crystal; space group; functional; formation energy [eV/atom]; measured
Zr3N4; C2/m; DFT (r2SCAN); -1.8; -
InHg2CuSe4; Cm, #8; r2SCAN+rVV10; -0.4; -
galena (lead sulfide); -; r2SCAN+rVV10; -0.7; formation enthalpy -100 kJ/mol, or -0.518 eV/atom (298 K)
ordered K0.5Na0.5Nd2Co2Si2; P4mm, #99; r2SCAN+rVV10; -0.5; -
Zr6In2C3S6; P-31m, #162; DFT (r2SCAN); -1.3; -
BiAg6SbS8; P-42m, #111; r2SCAN+rVV10; -0.1; -
Sr5O(PO4)3; P63/m; DFT (r2SCAN); -3.1; -
GaPtHf; P-62c, #190; DFT (r2SCAN); -1.0; -
CsMgScSe2S; Cmc21; r2SCAN+rVV10; -1.8; -
Cs2Ta3ReO12; P4332; DFT (r2SCAN); -2.7; -
Zn2SiS4; C2, #5; DFT (r2SCAN); -0.8; -
Sn22GdSbO48; Cm, #8; DFT (r2SCAN); -1.9; -